First-principles data

With transition-state theory on PBEsol, we obtain for a single Ru adatom at a B step (with a triangular microfacet) of Ru(0001), with Ge in every third edge site (remark: the same calculation in r2SCAN+rVV10 missed its lab check on barriers; the adatom is metastable, as it's lower once it enters or rearranges the surface; functionals disagree on its spin; the added element's arrangement is assumed) a rate constant k(25 °C) per path for terrace hops of 0.0035 s⁻¹, a rate constant k(100 °C) per path for terrace hops of 3.6 s⁻¹, a rate constant k(250 °C) per path for terrace hops of 9900 s⁻¹ and a rate constant k(400 °C) per path for terrace hops of 800000 s⁻¹.
Calculations on a single Cu adatom at an A step (with a square microfacet), with Mg in every second site of its edge, of Cu(111) with transition-state theory on r2SCAN+rVV10 (remark: this method missed its lab check on barriers; the adatom is metastable, as it's lower once it enters or rearranges the surface; the added element's arrangement is assumed; only a scale, as the barrier is under 3 kT) yield a rate constant k(25 °C) per path for terrace hops of 1.1e+11 s⁻¹, a rate constant k(100 °C) per path for terrace hops of 2e+11 s⁻¹, a rate constant k(250 °C) per path for terrace hops of 3.8e+11 s⁻¹ and a rate constant k(400 °C) per path for terrace hops of 5.5e+11 s⁻¹.
With transition-state theory on RPBE with PBEsol's prefactor, we obtain for a single Ru adatom at a close-packed step of Rh(100) (remark: the same calculation in r2SCAN+rVV10 missed its lab check on barriers; functionals disagree on its spin) a rate constant k(25 °C) per path for terrace hops of 4.4e-05 s⁻¹, a rate constant k(100 °C) per path for terrace hops of 0.10 s⁻¹, a rate constant k(250 °C) per path for terrace hops of 750 s⁻¹ and a rate constant k(400 °C) per path for terrace hops of 100000 s⁻¹.